Computed values

| crystal | symmetry | case | theory | result |
|---|---|---|---|---|
| Co4 Hg1 Sc3 | No. 166 | - | DFT (PBEsol) | density of states within about 0.2 eV of the Fermi energy 0.577 states/eV per atom |
| As1 C2 Hf4 S1 | No. 187 | -1% uniaxial strain along [0001] | r2SCAN meta-GGA | density of states within about 0.2 eV of the Fermi energy 0.333 states/eV per atom; energy difference ΔE with respect to the unstrained lattice 1.294 meV atom⁻¹; axial stress under uniaxial loading (tensile positive) -2.879 GPa |
| Mo6 Nb1 | No. 166 | +1.2% biaxial strain in the (0001) plane | r2SCAN meta-GGA | density of states within about 0.2 eV of the Fermi energy 0.500 states/eV per atom; energy difference ΔE with respect to the unstrained lattice 5.144 meV atom⁻¹; avg. in-plane stress (+ = tension) 4.542 GPa |
| PdCu | R-3m | - | DFT (PBEsol) | density of states within about 0.2 eV of the Fermi energy 0.474 states/eV per atom; average Fermi velocity 6.335 10⁵ m/s |
| B2 CdTe | - | - | DFT-LDA | density of states within about 0.2 eV of the Fermi energy 0.785 states/eV per atom; average Fermi velocity 7.230 10⁵ m/s |
| S1 Se3 Te2 Ti1 Zr2 | No. 8 | on the lattice of HfZr2Se3Te2S | r2SCAN+D3(BJ) | density of states within about 0.2 eV of the Fermi energy 0.188 states/eV per atom |
| LaPdSi2 | Cmcm | - | BLYP | density of states within about 0.2 eV of the Fermi energy 0.408 states/eV per atom |
| Cu1 Nb1 Pt1 W1 | No. 25 | - | DFT (PBEsol) | density of states within about 0.2 eV of the Fermi energy 0.699 states/eV per atom; average Fermi velocity 3.835 10⁵ m/s |
| Ga3 Mn2 | No. 164 | -2.4% biaxial strain in the (0001) plane | DFT (PBEsol) | density of states within about 0.2 eV of the Fermi energy 0.626 states/eV per atom; spin polarisation near the Fermi level 26.81 %; largest on-site spin moment 1.614 μ_B; magneto-crystalline anisotropy energy per atom (positive values indicate an easy axis) 0.028 meV atom⁻¹; magnetocrystalline anisotropy energy per unit volume (positive values favor an easy axis) 0.325 MJ/m³; atomic orbital magnetic moment (most magnetic element) 0.021 μ_B |
| Co2NiPt2 | R3m | on the lattice of Co2NiAl2 | HSE12 | density of states within about 0.2 eV of the Fermi energy 0.351 states/eV per atom; spin polarisation near the Fermi level -37.53 %; largest on-site spin moment 2.384 μ_B |
| Hf2 Si2 Ti1 | No. 12 | - | r2SCAN+rVV10 | density of states within about 0.2 eV of the Fermi energy 0.555 states/eV per atom |
| SrAu4As4 | I4/m | - | HSE06 hybrid DFT | density of states within about 0.2 eV of the Fermi energy 0.186 states/eV per atom |
| MnPd2Ag | P4/mmm | at 16 GPa | r2SCAN meta-GGA | density of states within about 0.2 eV of the Fermi energy 0.275 states/eV per atom; average Fermi velocity 7.469 10⁵ m/s; spin polarisation near the Fermi level 0.34 %; largest on-site spin moment 4.110 μ_B |
| Co1 Fe5 Ni4 | No. 65 | - | mBEEF | density of states within about 0.2 eV of the Fermi energy 0.695 states/eV per atom; spin polarisation near the Fermi level -59.57 %; largest on-site spin moment 2.838 μ_B |
| Ca2 S2 Se2 Sn1 | No. 139 | - | r2SCAN+rVV10 | density of states within about 0.2 eV of the Fermi energy 0.224 states/eV per atom |
| Hf5 Ni1 Pt1 Ti1 | No. 25 | - | r2SCAN+rVV10 | density of states within about 0.2 eV of the Fermi energy 1.112 states/eV per atom |
| Fe6 Ga1 Ta1 | No. 123 | - | r2SCAN meta-GGA | density of states within about 0.2 eV of the Fermi energy 0.420 states/eV per atom; spin polarisation near the Fermi level -53.05 %; largest on-site spin moment 2.365 μ_B |
| Ga1 Ge1 Te3 | No. 11 | - | DFT (PBEsol) | density of states within about 0.2 eV of the Fermi energy 0.404 states/eV per atom |
| Ge1 Ni1 | No. 198 | - | r2SCAN meta-GGA | density of states within about 0.2 eV of the Fermi energy 0.380 states/eV per atom |
| Al3 Cu3 Ru1 | No. 160 | -1% uniaxial strain along [11-20] | AM05 | density of states within about 0.2 eV of the Fermi energy 0.552 states/eV per atom |
| C1 Pb1 Zr3 | No. 63 | - | DFT-LDA | density of states within about 0.2 eV of the Fermi energy 0.505 states/eV per atom |
| P1 Pt1 | No. 166 | -4.5% biaxial strain in the (0001) plane | TASK | density of states within about 0.2 eV of the Fermi energy 0.398 states/eV per atom; average Fermi velocity 7.768 10⁵ m/s |
| Ge1 Ni2 Pt2 Si3 | No. 6 | - | r2SCAN meta-GGA | density of states within about 0.2 eV of the Fermi energy 0.254 states/eV per atom |
| Co2 Pd1 Pt1 | No. 123 | +1% uniaxial strain along [001], other dimensions held | r2SCAN meta-GGA | density of states within about 0.2 eV of the Fermi energy 0.785 states/eV per atom; spin polarisation near the Fermi level -62.85 %; largest on-site spin moment 2.171 μ_B; atomic orbital magnetic moment (most magnetic element) 0.103 μ_B; axial stress under uniaxial loading (tensile positive) 2.897 GPa |
| Al1 Ni2 Pt1 Sc4 | No. 166 | -0.5% biaxial strain in the (0001) plane | HSE06 hybrid DFT | density of states within about 0.2 eV of the Fermi energy 0.499 states/eV per atom; energy difference ΔE with respect to the unstrained lattice 0.545 meV atom⁻¹; avg. in-plane stress (+ = tension) -0.984 GPa |
| Ca1 Fe1 Ni1 Si2 | No. 119 | -3% biaxial strain in the (001) plane, other dimensions held | r2SCAN-L | density of states within about 0.2 eV of the Fermi energy 0.413 states/eV per atom; energy difference ΔE with respect to the unstrained lattice 28.52 meV atom⁻¹; avg. in-plane stress (+ = tension) -10.45 GPa |
| Zr2MoGe6 | C222 | - | WC | density of states within about 0.2 eV of the Fermi energy 0.290 states/eV per atom |
| Al1 Au1 Sc2 | No. 123 | on the lattice of Sc2AuIn | vdW-DF3-opt1 | density of states within about 0.2 eV of the Fermi energy 0.678 states/eV per atom; average Fermi velocity 3.572 10⁵ m/s |
| Mo2AlN | P63/mmc | - | r2SCAN+rVV10 | density of states within about 0.2 eV of the Fermi energy 0.651 states/eV per atom |
| N2 Zn3 | No. 139 | - | OFR2 | density of states within about 0.2 eV of the Fermi energy 0.089 states/eV per atom |
| C1 Hf2 S1 | No. 194 | on the lattice of Hf2CSe | DFT-LDA | density of states within about 0.2 eV of the Fermi energy 0.186 states/eV per atom |
| Re1 Se3 Te1 V1 | No. 6 | - | r2SCAN+rVV10 | density of states within about 0.2 eV of the Fermi energy 0.341 states/eV per atom |